Calculated properties

| compound | space group | case | method | remark | result |
|---|---|---|---|---|---|
| reaction 2 Ni(acac)2(g) + SiCl4(g) + 16 H2(g) → Ni2Si(s) + 10 C2H4(g) + 4 HCl(g) + 8 H2O(g) | - | acac: acetylacetonate | rev-vdW-DF2 | this method missed its lab check, putting depositions too far uphill | reaction energy (electronic) 2.58 eV; Gibbs free energy change at 200 °C for gaseous reactants and products each at 1 bar -0.06 eV; Gibbs free energy change at 300 °C for gaseous reactants and products each at 1 bar -0.95 eV; Gibbs free energy change at 400 °C for gaseous reactants and products each at 1 bar -1.78 eV |
| monoclinic (P21/c) Hf₀.₅Zr₀.₅O₂ with La on 3.12% and Sc on 3.12% of cation sites and compensating vacancies on 1.56% of O sites | - | zero external stress, random alloy modelled by one Hf₁₅Zr₁₅LaScO₆₃ SQS | DFT-PBEsol | not checked against measurements | average high-frequency dielectric constant ε∞ 5.10 |
| regular network Zn-O bond near the interface of a-InGa₃Zn₂O₈ with an a-Al₂O₃ overlayer | - | 0.5 Å into the amorphous InGa3Zn2O8 from interface 2, total charge 0, reaction: Zn-O + H2 → Zn-H + H-O | hybrid DFT (HSE06) | one path at one site in one model; the H2 is bound to the site; not checked against measurements | energy of the transition state relative to the final state 0.25 eV |
| Mg-doped monoclinic HfO₂ (P21/c) with Mg on 3.12% of cation sites and charge-compensating vacancies on 1.56% of O sites | - | epitaxially strained to the (111) plane of the polar phase at 0% biaxial strain, in its own lowest-energy orientation, single Hf₃₁MgO₆₃ SQS | DFT-PBEsol | not checked against measurements; the monoclinic phase is strongly distorted | energy relative to the polar o-phase (Pca2_1) film 34.2 meV per formula unit |
| AlHBr₂* → AlHBr* + Br* on W(110) | - | - | harmonic transition-state theory on RPBE//rev-vdW-DF2 | the saddle is mainly another motion than the bond's breaking | log10 of the forward rate coefficient in s⁻¹ at 200 °C 13.0; log10 of the forward rate coefficient in s⁻¹ at 300 °C 13.1; log10 of the forward rate coefficient in s⁻¹ at 400 °C 13.0; base-10 logarithm of the per-site reverse rate constant in s⁻¹ at 300 °C and unit coverages 6.6; common logarithm of the reaction probability per molecule striking the surface from the gas at 300 °C 0.0 |
| clean Ru(0001) | - | Si atom (in ClSi; bonded to Cl, and to 3 Ru of the surface) of reacted Si2Cl6 (split into ClSi (on Ru), 3 × Cl (on Ru) and Cl2Si (on Ru)), θ = 0.99 nm⁻² | PBEsol ΔSCF on r2SCAN+rVV10 geometries | not checked against measurements; other products may be lower | chemical shift of the silicon 2p3/2 binding energy relative to Si with 3 Cl and one Si as neighbours in Si₂Cl₆ vapour after adding the work function of the surface without adsorbate -3.91 eV |
| gaseous As(NMe2)⁻ | - | doublet, anion of: (dimethylamido)arsenic | ωB97X-D3(BJ) | - | As–N interatomic distance 1.881 Å |
| wurtzite gallium nitride | P6₃mc | Mo on the Ga site, ground-state structure at each charge state q | DFT (r2SCAN) | not checked against measurements | E(3+/2+) - E_VBM 0.45 eV; pressure derivative of the (+3/+2) level position above the valence-band maximum -16 meV/GPa; shift per unit pressure of the (+3/+2) trap depth measured from the conduction band edge, EC − ET 51 meV/GPa |
| gas-phase dissociative electron attachment e⁻ + PtHMe3 → PtMe3⁻ + H | - | - | PBE0-D3(BJ)//ωB97X-D3(BJ) | not checked against measurements | 0 K thermochemical limit for the reaction 0.39 eV |
| amorphous carbon-doped silicon oxide (SiCOH) with a methyl/Si molar ratio of two thirds (represented by Si₂₇C₁₈O₄₅H₅₄) | - | reaction Si-O + NH3 → Si-NH2 + H-O of one molecule with one Si-O bond, single site chosen for low product energy, bond length: 1.63 Å, attacked Si coordination: 3 O + 1 C, leaving O coordination: 2 Si, bond angle at that O: 138° | transition-state theory on r2SCAN+rVV10 | not checked against measurements; the glass is a bond-switching model; rough, as the saddle's unstable mode wasn't resolved; no tunnelling or back reaction | log10 of the frequency factor in s⁻¹ at 25 °C, zero-point term included 13.8; log10 of the rate constant in s⁻¹ from the pre-reaction complex at 400 °C 8.3; reaction rate per bond at 400 °C in equilibrium with a gas reservoir at 1 bar (log10 of the value in s⁻¹) -3.1; log10 of the frequency factor in s⁻¹ at 400 °C, zero-point term included 13.4; log10 of the rate constant in s⁻¹ from the pre-reaction complex at 900 °C 10.3; reaction rate per bond at 900 °C in equilibrium with a gas reservoir at 1 bar (log10 of the value in s⁻¹) 0.5 |
| solid Al(C8H19N2)Cl2 (C8H19N2 has SMILES CN(C)CC[N-]C(C)(C)C) | - | molecular crystal, space group P21, 2 formula units per primitive cell | rev-vdW-DF2 | this method missed its lab check on differences between like compounds; this functional's sublimation energies depend on the pseudopotentials | static sublimation energy without vibrational contributions 114.0 kJ mol⁻¹; sublimation enthalpy at 298 K from the static energy with a −2RT correction 109.0 kJ mol⁻¹; energy required to separate the crystal into isolated molecules frozen at their crystal geometry 120.2 kJ mol⁻¹; conformational energy change from the in-crystal to the relaxed gas-phase geometry -6.2 kJ mol⁻¹ |
| unsupported monoclinic θ-Al₂O₃(001) film (C2/m, 8 cation layers) | - | Miller indices referred to a 11.8 × 2.9 × 5.6 Å cell, clean surface | one-shot HSE06 on r2SCAN+rVV10 orbitals and geometries | not checked against measurements; the k-mesh can miss a band edge | bulk-referenced electron affinity (average of the two surfaces) 4.44 eV |
| the gas-phase reaction AlMe2(iPr) → AlMe2 + iPr | - | - | a collision-limit estimate on PBE0-D3(BJ) | not checked against measurements | upper bound on log10(k∞/s⁻¹) at 200 °C -12.2; upper bound on log10(k∞/s⁻¹) at 300 °C -6.8; upper bound on log10(k∞/s⁻¹) at 400 °C -3.0 |
| a free-standing (101) film of 4 cation layers cut from anatase (I41/amd) TiO2 | - | 2×1 cell, with 5 H2O taken up on each face per 39 Å² cell | r2SCAN+rVV10 | not checked against measurements | mean cation q_Bader (cation layer 1 from the surface, two-face average) 2.34 e; mean cation q_Bader (cation layer 2 from the surface, two-face average) 2.36 e |
| Ni at the Σ9 (114)[1-10] symmetric tilt grain boundary in bcc Mo | - | one solute atom per 0.84 nm² | RPBE | the same calculation in r2SCAN missed its lab check | minimum segregation energy over all sites, relative to a substitutional site in bulk Mo (negative if bound) -1.28 eV |
| α-SiO₂(0001) (quartz, bare siloxane termination + 4.9 adsorbed HCl per nm²) | - | lateral cell area of 1.44 nm² | r2SCAN+rVV10 | a rebuilt layer, which a real surface needn't reach | initial-state mean Bader charge of the surface silicon atoms that go on to bond 1 added Cl 3.35 e; mean net atomic charge (Bader) after modification, surface Si with 1 added Cl neighbors 3.29 e; mean interatomic distance, prior to modification, along the Si–O back bonds that stay intact, for surface Si binding 1 added Cl 1.606 Å; mean bond distance from surface Si carrying 1 added Cl to its back-bonded O neighbors, intact bonds, after modification 1.608 Å |